{"compound": "Mg4AgIn5", "space_group": "P4/mmm, tetragonal", "method": "r²SCAN", "ΔH_f [eV/atom]": -0.11}
{"compound": "CaPdPt", "space_group": "Imma", "method": "r²SCAN", "ΔH_f [eV/atom]": -0.88}
{"compound": "Rb4La3PuSe8", "space_group": "R-3m, rhombohedral", "method": "r2SCAN+rVV10", "ΔH_f [eV/atom]": -2.02}
{"compound": "(VO)2(SeO3)3", "space_group": "P2_1/c, monoclinic", "method": "r²SCAN", "ΔH_f [eV/atom]": -1.49}
{"compound": "K2TlPuCl6", "space_group": "P2_1/c, monoclinic", "method": "r2SCAN+U", "ΔH_f [eV/atom]": -2.12}
{"compound": "CsAt", "space_group": "Pm-3m, cubic", "method": "r2SCAN+rVV10", "ΔH_f [eV/atom]": -1.61}
{"compound": "NaLaTc2O8", "space_group": "I-4", "method": "r²SCAN", "ΔH_f [eV/atom]": -2.13}
{"compound": "La2U2Se7", "space_group": "Imm2, orthorhombic", "method": "r2SCAN+rVV10", "ΔH_f [eV/atom]": -1.90}
{"compound": "Na4CoBr6", "space_group": "Cc", "method": "r2SCAN+U+rVV10", "ΔH_f [eV/atom]": -1.42}
{"compound": "TlSr2OsO6", "space_group": "P1", "method": "r²SCAN", "ΔH_f [eV/atom]": -1.91}
{"compound": "CuPdP2O7", "space_group": "C2", "method": "r2SCAN+U", "ΔH_f [eV/atom]": -1.79}
{"compound": "AgBr5", "space_group": "P2_1/m, monoclinic", "method": "r2SCAN+rVV10", "ΔH_f [eV/atom]": -0.03}
{"compound": "KNa2NiO2", "space_group": "P2_1/c, monoclinic", "method": "r²SCAN", "ΔH_f [eV/atom]": -1.21}
{"compound": "Y2RhB6", "space_group": "Pbam, orthorhombic", "method": "r²SCAN", "ΔH_f [eV/atom]": -0.68}
{"compound": "C13H16FN5O2S2", "space_group": "P-1, triclinic", "method": "r2SCAN+rVV10", "ΔH_f [eV/atom]": -0.16}
{"compound": "LaMg3Ni", "space_group": "P2_1/m, monoclinic", "method": "r²SCAN", "ΔH_f [eV/atom]": -0.14}
{"compound": "AgMgAlF6", "space_group": "P-31c", "method": "r²SCAN", "ΔH_f [eV/atom]": -3.23}
{"compound": "Y2Ni3Al9", "space_group": "C2/c, monoclinic", "method": "r²SCAN", "ΔH_f [eV/atom]": -0.59}
{"compound": "CsKCuSb", "space_group": "Cmcm, orthorhombic", "method": "r2SCAN+rVV10", "ΔH_f [eV/atom]": -0.42}
{"compound": "FrH2PO2", "space_group": "Pnma, orthorhombic", "method": "r²SCAN", "ΔH_f [eV/atom]": -1.41}
{"compound": "Ba4Nb3VO12", "space_group": "Im-3m", "method": "r2SCAN+U", "ΔH_f [eV/atom]": -3.19}
{"compound": "Rb4KCd3F12", "space_group": "Im-3m", "method": "r²SCAN", "ΔH_f [eV/atom]": -2.62}
{"compound": "rock-salt LiCl", "space_group": "Fm-3m, cubic", "method": "r²SCAN", "ΔH_f [eV/atom]": -2.07, "lab value": "formation enthalpy = -408 kJ/mol (cubic)"}
{"compound": "Pt2CrAl", "space_group": "P4/mmm", "method": "r²SCAN", "ΔH_f [eV/atom]": -0.73}